Simulation summary

We ran PBEsol on v_{Na}⁰ in NaLi4NBr2 in R-3m (32 atoms per supercell, pure elements as reference) and found that its formation enthalpy is 1.41 eV.
We ran PET-OMat-S+D3(BJ) (machine-learned potential) on N_{i}⁰ in beta-gallium nitride (32-atom simulation cell, Ga-rich chemical potentials) and found that its formation enthalpy is 5.52 eV.
We ran LDA on v_{Sn}⁰ (site 1 of 2) in Sn2Si6C7Ge in R3m (48 atoms per supercell, pure elements as reference) and found that its formation enthalpy is 4.58 eV.
When a neutral Au-on-Bi antisite in Pd3AuBi2Sb6 in R-3 (48-atom cell, from the pure elements) is calculated with SCAN (remark: doubtful: it includes the strain energy of another functional's geometry), the formation enthalpy is 0.75 eV.
We ran r2SCAN on P_{i}⁰ in CsMg4PAs2 in P4/mmm (32 atoms per supercell, pure elements as reference) and found that its formation enthalpy is 2.14 eV.
We ran SG4 on S_{i}⁰ in Cd5ZnSTe5 in Pmm2 (24 atoms per supercell, pure elements as reference) (remark: doubtful: it includes the strain energy of another functional's geometry) and found that its formation enthalpy is 0.71 eV.
When a neutral Hf vacancy in Hf3Zr3PdSb2 in P31m (27-atom cell, from the pure elements) is calculated with PBEsol, the formation enthalpy is 2.50 eV.
When Sb_{As}⁰ in Ga4P2AsSb in Pm (32 atoms per supercell, pure elements as reference) is calculated with PBEsol, the formation enthalpy is 0.59 eV.